Crystal & Case & Functional & Remark & Result \\
\hline
NiSi(010) (clean surface, Pnma indexing, b = shortest axis) & surface Si atom (bonded to 4 Ni and Si, and to Si of the adsorbate; 0.1 Å above the adsorbate-free surface's top heavy atom) beside reacted SiBr4 (split into Br3Si (on Ni and Si) and Br (on Si)), areal coverage of 0.89 per square nanometer & r2SCAN on r2SCAN+rVV10 geometries & the thin slab distorts; the surface is metastable, as it has a lower form; other products may be lower & ground-state Bader charge of Si 0.46 e; atoms-in-molecules (AIM) charge on Si with the core vacancy present and its charge counted -0.67 e \\
bare Cu(111) & methoxo(methyl)bis(methylcyclopentadienyl)hafnium adsorbed on a full inhibitor layer of ethanol (bound by EtOH → C2H5O* + ½ H2; 4.7 per nm²), 1.48 nm² cell & r2SCAN+rVV10 & - & shortest distance from the molecule's Hf to an inhibitor's H 3.26 angstrom; vertical position of the precursor's Hf atom relative to the topmost non-hydrogen atom of the unperturbed layer, positive above 3.8 angstrom; q_Bader of the adsorbed molecule 0.00 e \\